DFT results

[RPBE//r2SCAN+rVV10] OH-terminated α-quartz SiO2(0001) (9.7 geminal OH per nm²) after uptake of 5.6 HF per nm², removal of one surface atom as SiF4(g), 1.44 nm² cell (remark: not checked against measurements; an upper bound): removal energy (at the easiest site found, with any ligands taken from the surface) = 1.72 eV
[r²SCAN] Mo atom occupying an Ni site in amorphous Ni60Nb40, mean over sites (remark: not checked against measurements; a learned potential made the glass; only 1 site gave a value; sites were chosen for an easy hop of the host's atom): binding energy to a neighbouring Ni vacancy (positive if they attract) = -0.10 eV, barrier to hop into a neighbouring Ni vacancy = 0.10 eV
[r2SCAN+rVV10] t-Hf0.5Zr0.5O2:Y (P42/nmc) with 6.25% Y on the cation sublattice and 1.56% charge-compensating V_O on the O sublattice, clamped to the polar phase's (001) plane at +1% biaxial strain, in its own lowest orientation, one quasi-random Hf15Zr15Y2O63 cell (remark: the tetragonal cell is distorted, and is tetragonal only on average): mean Bader charge of Y = 2.27 e, mean Bader charge of Hf = 2.73 e, mean Bader charge of Zr = 2.69 e, mean Bader charge of O = -1.36 e
[rev-vdW-DF2] Al(N(CH3)2)2Cl on Al-terminated γ-TiAl(110) (remark: this method missed its lab check): adsorption energy (negative if bound) = -2.84 eV, formation energy (against Al(s), CH4(g), NH3(g), HCl(g) and H2(g)) = -0.66 eV
[ωB97M-V//r2SCAN+rVV10] amorphous Si3N4 with 4.3×10¹⁴ cm⁻² NH2 and 4.3×10¹⁴ cm⁻² NH, reaction N-H* + RuCpEt(CO)2 → N-RuEt(CO)2* + CpH (RuCpEt(CO)2 = dicarbonyl(cyclopentadienyl)(ethyl)ruthenium), 1.16 nm² cell (remark: r2SCAN+rVV10 missed its lab check on barriers; a higher saddle may lie on the way; its edge-sharing tetrahedra may be unusually reactive; one patch of a glass that a learned potential made; the slab has a lower form): activation barrier (from the adsorbed state) = 2.14 eV, transition-state energy (relative to the separated reactants) = 1.27 eV
[r2SCAN+rVV10] Ge(100)-(2×1), with one Br on each dimer atom, etch step (*Ge)2GeBr2 + HF(g) → (*Ge)GeBr2F + *GeH (HF breaking the Ge-Ge back bond; once the site has reacted with 1 Br2), 1.28 nm² cell (remark: includes the strain of a crowded layer; its k-points omit Γ, so the gap may be too wide): highest occupied level of the slab (before the step, relative to vacuum) = -5.97 eV, lowest unoccupied level of the slab (before the step, relative to vacuum) = -4.90 eV
[HSE06 ΔSCF on r2SCAN geometries] non-crystalline In–Ga–Zn oxide with [In]:[Ga]:[Zn] = 5:1:3, In atom (neighbours O at 2.00, 2.11, 2.13, 2.22 and 2.46 Å; nearest metal Ga at 2.89 Å; 2.68 Å from the defect) at an O vacancy (charge +2; the missing O was bonded to 2 In and 1 Zn; nearest metals Zn at 2.2 Å, In at 2.3 Å, In at 2.7 Å, Zn at 3.2 Å and In at 3.3 Å) (remark: not checked against measurements; a learned potential made the glass; without the cell's charged background, about 0.2 eV higher per unit of positive charge): core-level In 3d binding-energy shift (relative to its element's mean in the defect-free film) = 1.15 eV
[HSE06 on r2SCAN geometries] amorphous GaZnO_x (Ga/Zn = 1/5), Zn atom (neighbours O at 1.92, 1.98 and 1.99 Å; nearest metal Zn at 2.70 Å; 1.83 Å from the defect) at an O vacancy (charge +1; the missing O was bonded to 1 Ga and 2 Zn; nearest metals Ga at 1.8 Å, Zn at 1.8 Å, Zn at 1.8 Å, Zn at 3.1 Å and Zn at 3.4 Å) (remark: a learned potential made the glass; this form is never the stable one in HSE06): net s spin on the atom (in its PAW sphere) = 0.012 electrons, net p spin on the atom (in its PAW sphere) = 0.011 electrons, net d spin on the atom (in its PAW sphere) = 0.016 electrons
[scalar-relativistic r2SCAN] isolated system of one neutral carbon atom and one neutral krypton atom, lowest electronic state found: highest occupied orbital energy (0.9 Å apart) = -4.33 eV, highest occupied orbital energy (1 Å apart) = -4.34 eV, highest occupied orbital energy (1.1 Å apart) = -4.43 eV, highest occupied orbital energy (1.2 Å apart) = -4.53 eV, highest occupied orbital energy (1.3 Å apart) = -4.62 eV, highest occupied orbital energy (1.4 Å apart) = -4.71 eV
[r2SCAN+rVV10] HfO2 (polar orthorhombic, No. 29) doped with La and Nb on 3.12% and 3.12% of the cation sites respectively, stress-free, one quasi-random Hf30LaNbO64 cell, single domain, axis 1 the long one and 3 along the polarization as counted from fluorite: clamped-ion piezoelectric constant e33 = 0.62 C/m², internal-strain part of the piezoelectric constant e33 = -2.13 C/m², clamped-ion elastic constant C33 = 447 GPa
[scalar-relativistic MP2] isolated system of one neutral calcium atom and one neutral xenon atom, lowest electronic state found, relative to the separate atoms (remark: not checked against measurements): interaction energy (3.25 Å apart) = 0.296 eV, interaction energy (3.5 Å apart) = 0.165 eV, interaction energy (3.75 Å apart) = 0.083 eV, interaction energy (4 Å apart) = 0.032 eV, interaction energy (4.4 Å apart) = -0.009 eV
[r2SCAN+rVV10] Sc-substituted polar orthorhombic ZrO2 with Sc on 6.25% of cation sites and 1.56% of the O sites vacant to compensate it, (111) film at -3% biaxial strain, one quasi-random Zr30Sc2O63 cell (remark: not checked against measurements): theoretical band gap (counting any defect levels) = 3.75 eV
[rev-vdW-DF2//r2SCAN+rVV10] clean Mo(110) surface, inhibitor layer of tris(dimethylamino)(methyl)silane (bound by SiMe(NMe2)3 → SiC5H15N2* + C2H6N*), 1.54 nm² cell (remark: r2SCAN+rVV10 missed its lab check on layers' densities and losses): reaction energy per added molecule (from 0 to 0.7 per nm²) = -3.41 eV, reaction energy per added molecule (from 0.7 to 1.3 per nm²) = -2.71 eV, reaction energy per added molecule (from 1.3 to 2 per nm²) = 2.81 eV
[scalar-relativistic CCSD(T)] isolated system of one neutral boron atom and one neutral phosphorus atom, lowest electronic state found, relative to the separate atoms (remark: not checked against measurements): interaction energy (1.4 Å apart) = -0.881 eV, interaction energy (1.5 Å apart) = -1.906 eV
[PBEsol ΔSCF on HSE06 geometries] SiO2 on the {0001} faces of 4H-SiC, O atom (bonded to 1 Si at 1.53 Å; 0.0 Å from the defect's centre; 3.4 Å into the amorphous SiO2 from the interface at the Si face (0001) of 4H-SiC) at an O dangling bond (backed by one Si) (charge -1; 3.4 Å into the amorphous SiO2 from the interface at the Si face (0001) of 4H-SiC) in a stack (remark: atoms' shifts narrowly missed their lab check; one small model of the interface): core-level O 1s binding-energy shift (relative to the same atom without the defect) = -4.54 eV, initial-state part of the O 1s shift (relative to the same atom without the defect) = -3.68 eV, final-state (screening) part of the O 1s shift (relative to the same atom without the defect) = -0.86 eV
[HSE06 (relaxed in HSE06)] N on O's site in amorphous Ga-Zn oxide (Ga:Zn = 2:1), at an O site originally bonded to Ga at 1.83 Å, Ga at 1.94 Å, Zn at 2.09 Å, Fermi level at the conduction band minimum, against ½N2 and ½O2 (remark: a learned potential made the glass; not checked against measurements, and a related check on crystals missed; one site in one model): formation energy (charge 0) = 4.84 eV, formation energy (charge -1) = 3.41 eV
[HSE06 (relaxed in HSE06)] amorphous indium zinc oxide (In:Zn = 1:2 in atomic ratio) with interstitial hydrogen, 156-atom sample no. 4, Fermi level at the conduction band minimum, against ½H2 (remark: a learned potential made the glass; not checked against measurements; includes a lasting rearrangement of the glass): formation energy at the most stable site (charge -1, as a hydroxyl beside two trapped electrons) = 0.31 eV
[r2SCAN+rVV10] 6-atom Co cluster on the Rh(111) surface, lowest form found, unreacted with the surface (remark: this method missed its lab check; the slab's magnetism may be an artefact): binding energy per atom against isolated adatoms (positive if bound) = 0.52 eV, energy to detach one atom as an isolated adatom = 0.82 eV, binding energy per atom against free atoms (positive if bound) = 4.34 eV, energy to split into adsorbed clusters of 4 and 2 atoms = 1.31 eV, energy to split into adsorbed clusters of 3 and 3 atoms = 1.12 eV
[ωB97M-V//r2SCAN+rVV10] adsorbed CF2 on Si(111):CH3 with every surface Si site bearing one CH3, coverage 0.87 per nm², reacted: C2H3F2 (with CH3 from the surface, on Si) (remark: not checked against measurements; other products may be lower): reactive adsorption energy from the gas (negative if exothermic) = -2.03 eV
[DD-PBE0] one N atom replacing one O atom in amorphous In-Ga-Zn oxide (In:Ga:Zn atomic ratio 1:1:2), at an O site originally bonded to Zn at 1.93 Å, Zn at 2.01 Å, In at 2.08 Å, Zn at 2.11 Å, Fermi level at the conduction band minimum, against ½N2 and ½O2 (remark: a learned potential made the glass; not checked against measurements, and a related check on crystals missed; a single hole may be bound too weakly; one site in one model): formation energy (charge 0) = 4.70 eV
[B2GP-PLYP-D3(BJ)//ωB97X-D3(BJ)] gas-phase EI fragmentation MoCl3 + e⁻ → [MoCl2]⁺ + Cl + 2e⁻ (remark: not checked against measurements): thermochemical threshold energy at 0 K = 12.55 eV
[transition-state theory on rev-vdW-DF2//r2SCAN+rVV10] a-Al2O3 (7.2 OH/nm²), reaction O-H* + MoO2Br2 → O-MoO2Br* + HBr at a full inhibitor layer of aniline (bound by aniline + OH* → C6H6N* + H2O; 4.5 per nm²), less one molecule per cell,, 1.11 nm² cell, gas at 10 Pa (remark: not checked against measurements; from a constrained structure, not a true saddle; one patch of a glass that a learned potential made; the products lie above the transition state; the slab has a lower form; with estimated vibrations): log10 of the rate constant of the reaction from the adsorbed state in s⁻¹ (400 °C) = 4.7
[a collision-limit estimate on r2SCAN-D4//PBE0-D3(BJ)] gas-phase reaction [MgH2]2 → 2 MgH2 (remark: not checked against measurements): log10 of an upper bound on the high-pressure rate constant in s⁻¹ (200 °C) = 0.7, log10 of an upper bound on the high-pressure rate constant in s⁻¹ (300 °C) = 3.3, log10 of an upper bound on the high-pressure rate constant in s⁻¹ (400 °C) = 5.1
[r²SCAN] amorphous Ga2O3, Ga atom (neighbours O at 1.86, 1.87, 1.91 and 1.92 Å; nearest metal Ga at 2.78 Å; 1.9 Å from the defect) at an O vacancy (charge +1; the missing O was bonded to 3 Ga; nearest metals Ga at 1.7 Å, Ga at 1.9 Å, Ga at 2.1 Å, Ga at 3.0 Å and Ga at 3.5 Å) (remark: not checked against measurements; a learned potential made the glass; this method's Ga and In couplings were 30 to 70% too small in two measured radicals; the isotropic part lacks core polarization; this form is never the stable one in HSE06): isotropic ⁶⁹Ga hyperfine coupling = 325 MHz, principal ⁶⁹Ga hyperfine value (smallest in size) = 306 MHz, principal ⁶⁹Ga hyperfine value (middle in size) = 308 MHz, principal ⁶⁹Ga hyperfine value (largest in size) = 361 MHz